{"formula": "HgGaSbTe", "sg": "R3m", "xc": "r²SCAN+D3(BJ)", "calculated band gap [eV]": 0.00}
{"formula": "Tl₂TiFCl₄", "sg": "P4/mmm", "case": "V(F)⁰ defect, 32-atom simulation cell, with respect to the elemental phases", "xc": "HSE06 hybrid DFT", "remark": "doubtful: it includes the strain energy of another functional's geometry", "formation energy [eV]": 6.21}
{"formula": "PdW₃₁", "sg": "Fm3̄m", "xc": "r²SCAN+SOC", "density of states within about 0.4 eV of the Fermi level [states/eV per atom]": 0.446}
{"formula": "Pt4CuSn", "sg": "C2/m", "case": "(010) surface, 9.4 Å film", "xc": "HSE06 hybrid DFT", "density of states within about 0.2 eV of the Fermi level [states/eV per atom]": 0.400}
{"formula": "ordered RhNiAs₀.₅P₀.₅", "sg": "P4mm", "xc": "PBEsol+DMFT", "largest lasting moment of a d shell in the paramagnet [μB]": 0.040, "largest instantaneous moment of a d shell [μB]": 1.193}
{"formula": "MgCdO2", "sg": "Pmmn", "case": "(010) surface, 4.5 Å film", "xc": "HSEsol", "calculated smallest direct gap [eV]": 2.909}
{"formula": "(112̄0)-oriented BaSrPdAl surface", "sg": "R3m", "case": "slab thickness = 4.4 Å", "xc": "DFT (PBEsol)", "remark": "doubtful", "density of states within about 0.2 eV of the Fermi level [states/eV per atom]": 0.960}
{"formula": "A15 V₃Co", "case": "Fe(V) defect, substituted fraction x = 1/24", "xc": "HSE06 hybrid DFT", "substitution energy [eV]": 1.95}
{"formula": "ordered GaP₀.₆As₀.₄", "sg": "Cm", "xc": "MACE-MPA-0 (machine-learned potential)", "shear modulus (Hill average) [GPa]": 41.51, "Young's modulus (Hill average) [GPa]": 105.5, "Poisson's ratio (Hill average)": 0.271, "Vickers hardness (empirical estimate) [GPa]": 6.268, "longitudinal speed of sound in a polycrystal [km/s]": 5.429, "transverse speed of sound in a polycrystal [km/s]": 3.043}
{"formula": "Y₂Sc₂BiTe₃", "sg": "Cmmm", "xc": "SOGGA11", "volume [Å³ per atom]": 28.2}
{"formula": "LaTeCl", "sg": "P4/nmm", "xc": "DFT (PBEsol)", "calculated band gap [eV]": 0.44}
{"formula": "BaSrNiF₆", "sg": "P3m1", "xc": "DFT (PBEsol)", "remark": "doubtful", "electron effective mass [electron masses]": 4.54}
{"formula": "SrMg2PtGe", "sg": "I4mm", "xc": "DFT (PBEsol)", "density of states within about 0.2 eV of the Fermi level [states/eV per atom]": 0.460, "shear modulus (Hill average) [GPa]": 26.91, "Young's modulus (Hill average) [GPa]": 70.43, "elastic constant C11 [GPa]": 95.35, "elastic constant C12 [GPa]": 29.97, "elastic constant C13 [GPa]": 50.82}
{"formula": "Ca2RuPt3Si4", "sg": "P-4m2", "case": "neutral Pt vacancy (5-fold site), 30-atom cell, from the pure elements", "xc": "MS-B86bl", "remark": "doubtful: it includes the strain energy of another functional's geometry", "formation energy [eV]": 3.00}
{"formula": "Ni₃Cu₃S₈", "sg": "R3̄m", "case": "Niᵢ⁰ defect, 28-site supercell", "xc": "r2SCAN meta-GGA", "largest shift of a host atom [Å]": 0.304}
{"formula": "Mg2V3O8", "sg": "C2/m", "xc": "r2SCAN meta-GGA", "formation energy [eV per atom]": -2.73}
{"formula": "Ba2ZrRhO6", "sg": "Fm-3m", "xc": "PBEsol+DMFT", "largest lasting moment of a d shell in the paramagnet [μB]": 0.754, "largest instantaneous moment of a d shell [μB]": 1.400}
{"formula": "Y₃Sc₅S₈", "sg": "R3̄m", "case": "Bi(Sc) defect (site 1 of 3), substituted fraction x = 1/10", "xc": "BEEF-vdW", "remark": "doubtful: it includes the strain energy of another functional's geometry", "substitution energy [eV]": 3.54}
{"formula": "RhCuAl2", "sg": "Cmme", "xc": "DFT (PBEsol)", "density of states within about 0.4 eV of the Fermi level [states/eV per atom]": 0.116}
{"formula": "NiIn₂GeO₆", "sg": "R3", "case": "Ni(Ge)⁰ defect, 40-site supercell", "xc": "HSE06 hybrid DFT", "mean outward shift of the defect site's first shell of neighbours [Å]": -0.016, "largest shift of a host atom [Å]": 0.025}
{"formula": "(110)-oriented Sr₂AgZn surface", "sg": "P4/mmm", "case": "slab thickness = 8.2 Å", "xc": "DFT-LDA", "surface energy [J/m²]": 0.85}
{"formula": "(110)-oriented rock-salt GaTe surface", "sg": "Fm3̄m", "case": "slab thickness = 4.1 Å", "xc": "HSE06 hybrid DFT", "density of states within about 0.2 eV of the Fermi level [states/eV per atom]": 0.256}
{"formula": "PtAgF6", "sg": "P-31c", "case": "O substituting for F, 8.33% O", "xc": "MS-B86bl", "density of states within about 0.4 eV of the Fermi level [states/eV per atom]": 0.596}
{"formula": "Sr₂CaAg₆", "case": "(10-10) film, film thickness ca. 7 Å, Miller–Bravais indices {11-20} in the underlying hexagonal lattice", "xc": "GAM", "remark": "doubtful", "density of states within about 0.2 eV of the Fermi level [states/eV per atom]": 0.406}
{"formula": "(010)-oriented CoCu₅Al₄ surface", "sg": "C2/m", "case": "slab thickness = 7.9 Å", "xc": "BEEF-vdW", "remark": "doubtful", "spin polarisation near the Fermi level [%]": -16.06}
{"formula": "HgZn₂Te₃", "sg": "Cm", "case": "Br(Te) defect (site 1 of 6), substituted fraction x = 1/18", "xc": "HSE06 hybrid DFT", "calculated widest gap near the Fermi level [eV]": 1.125, "calculated gap between filled and empty levels [eV]": 0.000}
{"formula": "Sr2Ni4Ga3Sn", "sg": "C222", "xc": "DFT (PBEsol)", "lattice constant a [Å]": 6.039, "lattice constant b [Å]": 6.077, "lattice constant c [Å]": 9.776}
{"formula": "ordered Zn₀.₇₅Hg₀.₂₅S₀.₇₅Te₀.₁₂₅Se₀.₁₂₅", "sg": "Imm2", "xc": "HSE06 hybrid DFT", "hole mass (harmonic mean over directions) [m_e]": 0.329, "energy of mixing from Zn3HgS3Se and Zn3HgS3Te in the Amm2 structure [meV/atom]": 1.886}
{"formula": "Au₄Ag₃Sn₂", "sg": "C2/m", "xc": "r2SCAN meta-GGA", "volume [Å³ per atom]": 18.8}
{"formula": "Ag5Cu", "sg": "P-3m1", "case": "Li substituting for Cu, 1 in 4", "xc": "r2SCAN meta-GGA", "density of states within about 0.4 eV of the Fermi level [states/eV per atom]": 0.242}
{"formula": "ordered Ba₀.₇₅Ca₀.₂₅O", "sg": "Pm3̄m", "xc": "HSE06 hybrid DFT", "hole mass (harmonic mean over directions) [m_e]": 0.861, "shear modulus (Hill average) [GPa]": 42.67, "Young's modulus (Hill average) [GPa]": 109.3, "elastic constant C11 [GPa]": 141.3, "elastic constant C12 [GPa]": 54.16, "elastic constant C44 [GPa]": 42.08}
{"formula": "TiGeTe₄", "case": "Te(Ti)⁰ defect in a sheet, 36-site supercell", "xc": "r2SCAN meta-GGA", "height between the outermost atoms [Å]": 7.460, "mean outward shift of the defect site's first shell of neighbours [Å]": 0.219, "largest shift of a host atom [Å]": 0.654}